formula & symmetry & system & method & remark & result \\
\hline
rhombohedral C & R-3m & initial structure: R-3m, variant 1 & optB88-vdW & - & total-energy difference E − E_P63/mmc 5.80 meV/atom \\
cubic WC & F-43m & - & PBE & without LO-TO splitting & maximum zone-center phonon frequency (no LO-TO splitting) 596 1/cm \\
HfSe2 & P21/c & - & r2SCAN & - & bulk modulus 64 GPa \\
tetragonal Pb3CGe2 & I-4m2 & - & PBE & - & density of electronic states g(E) within roughly 0.2 eV on either side of the Fermi level 0.332 states/eV per atom \\
rhombohedral ordered Ge0.25Si0.75 & R3m & under biaxial strain of +2% in the (0001) plane, other dimensions fixed & PBE & - & strain energy 10.60 meV/atom; ⟨σ_∥⟩ (tension positive) 3.833 GPa \\
cubic Au4PF & P-43m & - & PET-MAD-S 1.6 (machine-learned potential) & - & V/N 22.4 Å³ per atom \\
monoclinic ZrSnGe4Si2O16 & Cm & -1.6% uniaxial deformation along [001] & PBEsol & - & effective mass of electrons 0.32 m₀ \\
rhombohedral MoSTe & R3m & under an applied pressure of 1 GPa & GW (G₀W₀@PBEsol) & - & computed lowest direct band-gap energy E_dir 1.895 eV \\